First-principles data

According to r2SCAN+SOC, a neutral Pt-on-Nb antisite in Nb2PtPd9 [P4/mmm] (24-atom cell, from the pure elements) (remark: doubtful: it includes the strain energy of another functional's geometry) has an E_f of 1.41 eV.